With r²SCAN+rVV10, we obtain for hexagonal titanium monosulfide(10-11) surface (P-6m2) a surface energy σ of 1.8 J/m². With r2SCAN meta-GGA, we obtain for a neutral oxygen-site vacancy in ordered inverse spinel zinc orthotitanate (O-rich) a ΔEf of 4.7 eV. With r2SCAN meta-GGA, we obtain for triclinic Ga24WB7N32 (P1) a volume of 10 Å³ per atom. Calculations on substitutional magnesium on the indium site in tetragonal ordered InSb0.5As0.5 (P-4m2) with the study of a defect (r²SCAN+rVV10, against HSE06's band edges) yield a defect formation energy for a midgap Fermi level, minimized over the allowed atomic chemical potentials of 0.71 eV. Calculations on a scandium self-interstitial in monoclinic ordered Sc0.25Ga0.75N (Cm) with the study of a defect (r²SCAN, against HSE06's band edges) yield a defect formation energy for a midgap Fermi level, minimized over the allowed atomic chemical potentials of 3.83 eV and an energy to form the interstitial from its elemental reservoir at a mid-gap Fermi level of 0.78 eV. Calculations on trigonal barium zincate (P3121) with HSE06 hybrid DFT yield a theoretical Eg (direct) of 4.00 eV, a theoretical fundamental gap including spin–orbit effects of 3.97 eV, a density of 5.79 g cm⁻³ and an energy relative to the most stable decomposition products of -16 meV/atom. Calculations on hexagonal LaPt2Al3(11-21) surface (P6/mmm) with r2SCAN meta-GGA yield a surface energy σ of 1.4 J/m². Calculations on YTa3O9 (P21/m) with HSE06 hybrid DFT yield a theoretical Eg (direct) of 5.09 eV. Calculations on monoclinic Sb2OF8 (C2/c) with DD-RSH-CAM with spin-orbit coupling yield an offset of the lowest direct gap above the band gap calculated with DD-RSH-CAM of 0.02 eV. With RPBE, we obtain for orthorhombic platinum digermanide (Cmce) (face: (1 1 1)) (remark: on (111)) an E_pzc from RPBE of -0.30 V and a Cdl (RPBE) of 15.7 μF/cm². With r²SCAN+rVV10, we obtain for U2Tc (Fmmm) a total magnetic moment per atom of 0.0 μB/atom. With HSE06 hybrid DFT, we obtain for orthorhombic sodium peroxide (Immm) a formation energy of -1.1 eV/atom. Measurements on Na2O2 (P-62m) find a formation enthalpy of -504.6 kJ/mol (298 K). With r2SCAN meta-GGA, we obtain for a neutral nitrogen-site vacancy in monoclinic Mn6N5 (C2/m) a vacancy-induced Δμ_tot of 1.1 μB. Calculations on the (001) surface of Ti2CuSb3 (P-4m2) with r2SCAN meta-GGA (remark: on (001), O next to Ti, H to Sb) yield a DFT-r2SCAN reaction barrier for H2O dissociation from the adsorbed molecular precursor of 1.06 eV, a r2SCAN H2O(g) dissociative chemisorption barrier of 0.79 eV, a final-state energy for H2O dissociation onto adjacent sites (r2SCAN) of 0.08 eV and a r2SCAN transition-state energy for H2O dissociation of 0.794 eV. With r2SCAN meta-GGA, we obtain for triclinic MoCuGe24Si32P6 (P1) a maximum atomic magnetic moment μ_max of 0.31 μB, a net magnetization of 0.00 T and an E(lowest non-FM order) − E(FM) of -6 meV per magnetic atom. Calculations on orthorhombic magnesium selenate (Cmcm) with HSE06 hybrid DFT yield a theoretical Eg (direct) of 5.41 eV.